Simulation summary

Zn2SSe [R3m], (11-20) surface, 7.8 Å film
functional: HSE06@PBE
theoretical direct gap Eg,dir: 3.268 eV

ZrTiSe2S2 [P3m1], iodine dopant on a sulfur site (site 3 of 4), 1 in 12
functional: LDA
electronic DOS in a window of about ±0.4 eV centered on the Fermi energy: 0.300 states/eV per atom

In2GaSb3 [I-4m2], (100)-oriented surface, 4.6 Å film
functional: PBE
specific surface energy: 0.31 J/m²

chromium tetraboride (CrB4) [Immm], (110)-oriented surface, 9.7 Å film
functional: r²SCAN
remark: doubtful
vacuum work function: 5.31 eV

BeGeAs2 [R3m]
functional: LDA
theoretical band gap Eg: 0.00 eV

Sn3SSe5, bismuth dopant on a selenium site (site 4 of 5) in a sheet, 1 in 15
functional: r²SCAN
lattice parameter a: 3.812 Å
unit cell dimension b: 19.83 Å
separation of the outermost nuclei along the surface normal: 3.623 Å
average bond length at the dopant site (3 nearest neighbors): 2.992 Å
per-atom area change ΔA/A0: 0.305 %

RuNi, thin film exposing the (101) face, about 8 Å thick ({111} on the underlying cubic axes), with Al for the outermost Ni
functional: PBE
mean nearest-neighbour distance: 2.553 Å
separation of the outermost nuclei along the surface normal: 6.558 Å
first-neighbor distance from a substitutional site to the film's host atoms: 2.559 Å

InGaSe2 [Pmn21], sheet, 2 layers
functional: HSE06@PBE
CBM depth below vacuum: 4.12 eV

2H-zinc sulfide, (11-20)-oriented surface, 5.8 Å film
functional: CHGNet 0.3.0 (machine-learned potential)
specific surface energy: 0.39 J/m²

HfZrO4 [Pc], (010) surface, 10.5 Å film
functional: PBE0@PBE
theoretical band gap Eg: 6.56 eV

ordered Mg0.5Zn0.5Se [P3m1], (11-20)-oriented surface, 6.2 Å film
functional: HSE06@PBE
CBM depth below vacuum: 3.30 eV

karrooite (magnesium dititanate), (001)-oriented surface, 10.1 Å film
functional: PBE
specific surface energy: 1.06 J/m²

RuIrO4 [Cmmm], neutral oxygen vacancy (next to 2 Ir and 1 Ru), under -1.5% of biaxial strain in the (100) plane ({110} on the underlying tetragonal axes), 24-atom cell
functional: PBEsol
average outward movement of the atoms coordinating the defect site: -0.120 Å
largest atomic shift in the host crystal: 0.160 Å

theta-alumina, (100)-oriented surface, 17.4 Å film
functional: rev-vdW-DF2
remark: doubtful: it includes the strain energy of another functional's geometry
specific surface energy: 0.91 J/m²
lab value: Al2O3 (phase not stated): mean surface energy 0.905 J/m² (polycrystal)

Hf2SnS6 [C2/m], sheet, 2 layers
functional: PET-OMAD-S+D3(BJ) (machine-learned potential)
cleavage energy: 0.61 J/m²

zinc-blende gallium arsenide [F-43m], neutral antisite arsenic on the gallium sublattice, 32-atom cell
functional: PBE
average outward movement of the atoms coordinating the defect site: 0.125 Å
largest atomic shift in the host crystal: 0.125 Å